Simulation summary

hafnium tantalum niobium carbide (Hf3Ta3NbC7) in I4mm, #107, P at the C position (site 1 of 7), 7.14% P | r²SCAN | cell length a: 3.247 Å | lattice constant c: 32.03 Å | average distance from the impurity site to the 6 nearest atoms: 2.361 Å | ΔV_atom/V_atom: 3.378 %
intermetallic Ca2Ir2Al3 in C2/m, #12 | r²SCAN | cell length a: 10.77 Å | cell parameter along the b axis: 4.029 Å | lattice constant c: 7.255 Å
ZnSnAsSb in Cc, #9, Pb at the Sn position, 1 in 8 | r²SCAN | cell length a: 8.635 Å | cell parameter along the b axis: 8.647 Å | lattice constant c: 7.465 Å | average distance from the impurity site to the 4 nearest atoms: 2.809 Å | ΔV_atom/V_atom: 0.699 %
Heusler FeCo2Ge, Cd at the Ge position, 1 in 8 | r²SCAN | cell length a: 5.721 Å | average distance from the impurity site to the 8 nearest atoms: 2.567 Å | ΔV_atom/V_atom: 0.923 %
tantalum silicide (Ta2Si) in I4/mcm, #140, Lu at the Ta position, 1 in 16 | r²SCAN | cell length a: 6.198 Å | lattice constant c: 5.076 Å | average distance from the impurity site to the 15 nearest atoms: 3.053 Å | ΔV_atom/V_atom: 1.485 %
ordered In0.75Ga0.25Se in Cm, #8, Zn at the In position (site 3 of 3), 1 in 12 | r2SCAN+D3(BJ) | cell length a: 7.921 Å | cell parameter along the b axis: 32.81 Å | lattice constant c: 3.951 Å | average distance from the impurity site to the 4 nearest atoms: 2.498 Å | ΔV_atom/V_atom: -2.056 %
tungsten phosphide (WP2) in Cmc2_1, #36, Sn at the P position (4-fold site), 1 in 24 | r²SCAN | cell length a: 3.192 Å | cell parameter along the b axis: 11.26 Å | lattice constant c: 5.026 Å | average nearest-neighbor distance at the doped site: 2.404 Å | ΔV_atom/V_atom: 1.833 %
magnesium titanium fluoride (MgTiF6) in R-3, #148, Sb at the Ti position, 1 in 4 | r²SCAN | cell length a: 5.242 Å | lattice constant c: 13.50 Å | average distance from the impurity site to the 6 nearest atoms: 2.025 Å